Calculated properties

Compound	Space group	System	Method	Remark	¹⁷O Fermi contact term [MHz]	Axial component of the ¹⁷O hyperfine tensor, (A∥ − A_iso)/2 [MHz]	eQV_zz/h at the ¹⁷O nucleus [MHz]	Integrated spin magnetization in the atom's Voronoi volume [electrons]
alpha-Al2O3	R-3c	V(O)–C(Al), charge 0, spin 1/2, about C1 symmetry, nucleus: O with 1 C at 1.47 Å and 3 Al at 1.94 to 2.13 Å, 1.47 Å from the atom with the most spin	DD-PBE0 on HSE06 geometries	this charge is never the stable one	-9.80	-8.06	-8.80	0.041